Simulation summary

We ran DFT-r2SCAN on Ga2AlN2As (P3m1) and found that its V/N is 14.4 Å³ per atom.